bare Si(100)-p(2×2) surface with asymmetric dimers, one impact of a neutral 25 eV H atom, incident along the normal, aimed at a point 0.1 Å from the highest Si atom, on a line that passes 0.10 Å from Si at the top and 1.82 Å from Si 1.4 Å below the top, slab at 0 K / PBEsol molecular dynamics (remark: not checked against measurements; the pseudopotentials make the closest collision's repulsion too low; one trajectory, not a mean) / kinetic energy of the reflected H 21.47 eV / share of its energy that the reflected H keeps 85.9 %
bare Mo(110), one impact of a neutral 25 eV H atom, incident along the normal, aimed at a point 0.1 Å from the highest Mo atom, on a line that passes 0.10 Å from Mo at the top and 1.47 Å from Mo 2.1 Å below the top, slab at 0 K / r²SCAN molecular dynamics (remark: not checked against measurements; one trajectory, not a mean; leaves out the loss to the electrons, which may be larger) / kinetic energy of the reflected H 24.04 eV / share of its energy that the reflected H keeps 96.2 % / exit angle of the reflected H (from the normal) 19 degrees / scattering angle of the reflected H (from its incident direction) 161 degrees
amorphous SiO2 with 1.4 free OH per nm², one impact of a neutral 5 eV H atom, incident along the normal, aimed at a point 0.1 Å from the highest Si atom, on a line that passes 1.28 Å from O at the top and 1.96 Å from H 0.1 Å above the top, slab at 0 K / r²SCAN molecular dynamics (remark: not checked against measurements; one trajectory, not a mean; a learned potential made the glass) / kinetic energy of the reflected H 4.40 eV / share of its energy that the reflected H keeps 88.0 % / exit angle of the reflected H (from the normal) 32 degrees / scattering angle of the reflected H (from its incident direction) 148 degrees
bare monoclinic HfO2(-111) slab, one impact of a neutral 5 eV H atom, incident along the normal, aimed at a point 0.1 Å from the highest Hf atom, on a line that passes 1.69 Å from O at the top and 0.10 Å from Hf 0.9 Å below the top, slab at 0 K / r²SCAN molecular dynamics (remark: not checked against measurements; the error in the total energy is over a tenth of the energy lost; one trajectory, not a mean) / kinetic energy of the reflected H 4.79 eV / share of its energy that the reflected H keeps 95.9 %